Calculations on Sr2ZrTiO6 in I4/m (+3.6% shear strain between [100] and [001]) with WC yield a calculated smallest direct gap of 2.660 eV.
Calculations on Na2H8AsPO10 in Pm with revPBE yield a calculated smallest direct gap of 4.724 eV.
With GW (G0W0 from PBE), we obtain for rutile TiO2 a calculated smallest direct gap of 3.166 eV. When it is measured, the smallest direct gap is 3.2 eV (rutile).
Calculations on CaZrO2Se in P4/mmm, no. 123 with GW (G0W0 from LDA) yield a calculated smallest direct gap of 3.680 eV.